Computed values

When the reaction [C4H12NSi]* + RuCpEt(CO)2 → [C4H12NSi]Ru(C5H5)Et(CO)* + CO (RuCpEt(CO)2 = dicarbonyl(cyclopentadienyl)(ethyl)ruthenium) at a full inhibitor layer of bis(dimethylamino)dimethylsilane (bound by SiMe2(NMe2)2 + H* → SiC4H12N* + C2H7N; 0.7 per nm²) on model SiOCH: methylated a-SiO2, 2.8 Si-CH3 nm⁻², 1.4 OH nm⁻² (at a gas pressure of 10 Pa, in a 1.45 nm² simulation cell) is calculated with transition-state theory on optB88-vdW//r²SCAN+rVV10 (remark: not checked against measurements; from a constrained structure, not a true saddle; one patch of a glass that a learned potential made; the slab may have a lower form; with estimated vibrations), the decadic logarithm of the rate coefficient in s⁻¹ for reaction out of the adsorbed state at 250 °C is -11.4.
When Ar_i in monoclinic hafnia [P21/c, no. 14] is calculated with r²SCAN with HSE06 band edges (remark: the carriers may be the host's own; a lower state may be missing; the host's gap may be too narrow; the carriers probably lie mostly on the host's atoms), the (2+/0) defect level above the top of the valence band is 1.51 eV, the (2+/0) defect level below the bottom of the conduction band is 4.17 eV, the (0/-) defect level above the top of the valence band is 5.29 eV and the (0/-) defect level below the bottom of the conduction band is 0.40 eV.
When the initial uptake of tetrakis(tert-butoxo)hafnium with no inhibitor on Cu2O(100) representing native copper oxide (bridging OH density 5.6 nm⁻²) versus a-HfO2 (OH density 6.7 nm⁻²) (precursor pressure of 10 Pa) is calculated with transition-state theory on HSE06-D3(BJ)//r²SCAN+rVV10 (no better than guessing on published processes) (remark: r2SCAN+rVV10 missed its lab check on sticking probabilities; first steps on ideal surfaces, not a film's selectivity; one patch of a glass that a learned potential made; this approach missed its lab check on selectivity), the decimal log of the ratio of uptake rates on oxidized Cu and on HfO2 at 150 °C is 0.0, the decimal log of the ratio of uptake rates on oxidized Cu and on HfO2 at 250 °C is 0.0 and the decimal log of the ratio of uptake rates on oxidized Cu and on HfO2 at 350 °C is -0.7.
We ran PBEsol on polar orthorhombic (Pca21) Hf0.5Zr0.5O2 with Al on 3.12% of the cation sites and Ta on 3.12% of the cation sites (at zero stress, single quasirandom Hf15Zr15AlTaO64 supercell without domain walls, tensor axes: 1 long axis, 3 along P (P = 0 in fluorite)) (remark: not checked against measurements) and found that its elastic constant C11 is 355 GPa, its elastic constant C22 is 382 GPa, its elastic constant C33 is 376 GPa, its elastic constant C23 is 127 GPa, its elastic constant C13 is 107 GPa and its elastic constant C12 is 138 GPa.
We ran rev-vdW-DF2 on r²SCAN+rVV10 geometries on one Ar atom in amorphous-phase Al2O3 (remark: not checked against measurements; a learned potential made the glass; in some cells counted from a lower form of the glass) and found that its solution energy at the most stable site (relative to the free gas, negative if bound, median of 5 cells) is 1.19 eV.
We ran ωB97M-V//ωB97X-D3(BJ) on dissociative electron ionisation of an isolated SFCl molecule giving neutral SF, Cl⁺ and 2 outgoing electrons (remark: not checked against measurements) and found that its thermochemical threshold at 0 K is 15.84 eV.
When BCl3 on Mo(110) bearing a (2×1) half layer of O at threefold sites (molecular adsorption, coverage 0.89 nm⁻²) is calculated with r²SCAN+rVV10 (remark: at best metastable, as a reacted form is lower in r2SCAN+rVV10), the Bader charge on the adsorbate (net, positive for electron loss) is 0.00 e and the work function change upon adsorption is -0.21 eV.
We ran optB88-vdW//r²SCAN+rVV10 on the reaction N-H* + Si(nPr)Cl3 → N-Si(nPr)Cl2* + HCl (Si(nPr)Cl3 = trichloro(propyl)silane) on non-crystalline Si3N4 with 4.3 surface NH2 and 4.3 surface NH per square nanometer (cell footprint 1.16 nm²) (remark: r2SCAN+rVV10 missed its lab check on barriers; its edge-sharing tetrahedra may be unusually reactive; one patch of a glass that a learned potential made; the slab has a lower form) and found that its energy barrier with respect to the adsorbed state is 0.54 eV and its E_TS relative to the separated reactants is -0.28 eV.
We ran PBEsol on the band of the Si-H stretch of SiH bonded to Ge and two Si (one mode per cell) at the reacting site before the step SiH4(g) → SiH3* + H* (at two bonded surface atoms (bare Ge and bare Ge)) on otherwise H-covered Si(110) (1.3 nm² cell) and found that its average length of the stretching bonds is 1.513 angstrom.
We ran harmonic transition-state theory on RPBE//rev-vdW-DF2 on the reaction Ti(cyclo[CCHCHCHCH])* → Ti* + cyclo[CCHCHCHCH]* on Si-terminated C54-TiSi2(111) precovered with 2.2 Ti(Cp) per nm² (1.82 nm² cell) (remark: only an estimate, as no saddle converged) and found that its log10 of the forward rate constant in s⁻¹ at 200 °C is -7.4, its log10 of the forward rate constant in s⁻¹ at 300 °C is -3.8 and its log10 of the forward rate constant in s⁻¹ at 400 °C is -1.2.
We ran r2SCAN on an O atom (bonded to 3 In at 2.02 to 2.21 Å) in amorphous oxide of In and Ga in the atomic ratio 3:1 (undefected host, quenched structure no. 1) (remark: such values missed their lab check; a learned potential made the glass) and found that its ¹⁷O quadrupole coupling C_Q (eQV_zz/h) is 5.10 MHz and its asymmetry parameter η of the electric field gradient tensor is 0.39.
We ran HSE06 on r²SCAN geometries on an O atom (bonded to 3 In and 1 Zn; 3.60 Å from the defect) at interstitial H (charge -1; as a hydroxyl; nearest metals In at 2.6 Å, In at 2.7 Å, Ga at 2.8 Å, In at 2.8 Å and In at 3.0 Å) in amorphous InGaZnO4 (cooled at 270 K/ps) (remark: such values missed their lab check; a learned potential made the glass; metals trap two of the electrons, and in HSE06 such forms are almost never as stable as charge +1; includes a lasting rearrangement of the glass) and found that its ¹⁷O quadrupole coupling C_Q (eQV_zz/h) is 1.92 MHz.
We ran r2SCAN on C (carbon) [Fd-3m, no. 227] (sheared along [100] on (001), cell otherwise free to relax) and found that its shear stress (true) at 1.4% applied shear strain is 8.26 GPa, its shear stress (true) at 3.5% applied shear strain is 20.6 GPa, its shear stress (true) at 7% applied shear strain is 40.7 GPa, its shear stress (true) at 10.5% applied shear strain is 59.8 GPa, its shear stress (true) at 14% applied shear strain is 77.7 GPa and its shear stress (true) at 17.5% applied shear strain is 93.8 GPa.
When the aqueous conversion of [Ba(C2H4O7P2)(H2O)6]²⁻ (distorted capped square antiprismatic, singlet, ligand bound by 3 phosphoryl O, protonated at alcohol O) to [Ba(C2H4O7P2)(H2O)5]²⁻ (dodecahedral, singlet, ligand bound by 3 phosphoryl O, protonated at alcohol O) (balanced by liquid water; ligand, in any protonation state: 1-hydroxyethane-1,1-diphosphonate) is calculated with PBE0-D3(BJ)/SMD//B3LYP-D4 with no outer waters (remark: not checked against measurements), the standard free energy change ΔG° at 25 °C is 9.9 kJ/mol.
When a Ga atom (bonded to 6 O; to 5 O without the defect; 3.87 Å from the defect) at an O vacancy holding one H (charge +1; as H on metal; the missing O was bonded to 3 Ga; nearest metals Ga at 1.7 Å, Ga at 2.0 Å, Ga at 2.0 Å, Ga at 2.9 Å and Ga at 3.1 Å) in Ga2O3 with an amorphous structure is calculated with HSE06 on r²SCAN geometries (remark: such values missed their lab check; a learned potential made the glass), the gallium-71 quadrupolar coupling C_Q is 27.4 MHz.
When an interstitial O2 molecule in 2:1:1 amorphous In-Ga-Zn oxide (ratio In:Ga:Zn) (site bordering a void, molecular O2 with S = 1 for q = 0, O–Zn bond length 2.43 Å, other O without metal bonds) is calculated with HSE06 (remark: a learned potential made the glass; not checked against measurements, and a related check on crystals missed; one site in one model), the (0/2-) defect level below the bottom of the conduction band is 0.47 eV, the (0/-) defect level below the bottom of the conduction band is 0.11 eV and the (-/2-) defect level below the bottom of the conduction band is 0.83 eV.
When a shorted capacitor of tetragonal (P4mm) KNbO3 (001) between Rh(001) electrodes (17 cation planes thick, ending in NbO2, fcc Rh strained to fit the film, abrupt single-domain model, planes counted from the interface that the polarization points away from) is calculated with r²SCAN+rVV10 (remark: not checked against measurements), the plane-resolved DOS at E = E_F in cation plane no. 1 is 0.17 per eV per cation, the plane-resolved DOS at E = E_F in cation plane no. 2 is 0.0048 per eV per cation, the plane-resolved DOS at E = E_F in cation plane no. 3 is 0.019 per eV per cation, the plane-resolved DOS at E = E_F in cation plane no. 4 is 0.00029 per eV per cation, the plane-resolved DOS at E = E_F in cation plane no. 5 is 0.0034 per eV per cation and the plane-resolved DOS at E = E_F in cation plane no. 6 is 8.1e-05 per eV per cation.
When SiGe:Sn (F-43m, N_Sn = 3.7×10²⁰ cm⁻³, 1.56% of Si sites) (ordered alloy, periodically repeated neutral dopants, lattice constants fixed at the undoped r2SCAN values, no SOC) is calculated with TASK on r²SCAN geometries (remark: not checked against measurements), the energy separation of the L valley from the lowest conduction band minimum in the undoped crystal is 0.541 eV and the Δ(E_L − E_c) of the L conduction valley on doping is 0.015 eV.
We ran ωB97M-V/SMD//B3LYP-D4 on the aqueous cleavage of the Sn-O bond of Sn(OH)3-OIn(OH)2(H2O) (a cluster model of an oxide of In, Ga, Zn or Sn, such as IGZO or ITO) by water (3 extra explicit H2O, pure water, hydrolysis reaction) (remark: this method missed its lab check; the metal has fewer neighbors than in many solids, so may react far more easily than its film; the metal may hold too few waters; ωB97M-V's barriers on metals are below measured ones; forms with a further bridge, which can be much lower, were left out) and found that its overall free-energy barrier ΔG‡ (25 °C, largest climb from the reactants or any earlier minimum) is 51.4 kJ/mol and its log10(k_Eyring/s⁻¹) per bond at 25 °C in pure water is 3.8.
We ran PBE0-D3(BJ)//ωB97X-D3(BJ) on the gas-phase oxidative addition MoCp2 + CH4 → MoH(CH3)Cp2 (remark: the same calculation in ωB97M-V missed its lab check on activation energies) and found that its Δ‡H at 298 K (singlet PES, referenced to separated reactants) is 51.8 kJ/mol.
When an unsupported 0.76-nm-thick nanosheet with (100) faces, made of Rh (rhodium metal) [Fm-3m, no. 225] (slab of 4 atomic layers, ordered F adlayer (6.9 atoms/nm²) on the top surface) is calculated with r2SCAN (remark: magnetic here, unlike the bulk, perhaps spuriously; functionals differ widely on its moments), the DOS(E_F) normalised by the number of atoms in the conductor is 1.54 states/(eV atom).
We ran scalar-relativistic r²SCAN on an isolated neutral Sn–Ba atom pair (lowest-energy state found, classical scattering from the repulsive branch, as a function of c.m. collision energy) (remark: not checked against measurements) and found that its momentum-transport cross section for collisions at 100 eV is 6.11 Å², its momentum-transport cross section for collisions at 300 eV is 3.80 Å², its momentum-transport cross section for collisions at 1000 eV is 2.13 Å² and its momentum-transport cross section for collisions at 3000 eV is 1.13 Å².
We ran ωB97M-V//ωB97X-D3(BJ) on the gas-phase dissociation FeI2(CO)3⁺ (rearranged) → FeI2(CO)2 + CO⁺ (remark: not checked against measurements; a ground state's spin is unsure; spin-contaminated; lacks the spin-orbit correction) and found that its reaction energy for dissociation at 0 K is 5.72 eV.
When the reaction RuH(g) + e⁻ → Ru⁺(g) + H⁻(g) + e⁻ is calculated with r²SCAN-D4//ωB97X-D3(BJ) (remark: not checked against measurements; includes a large, rough spin-orbit shift; an atom's spin-orbit lowering may be too small), the thermochemical threshold at 0 K is 9.54 eV.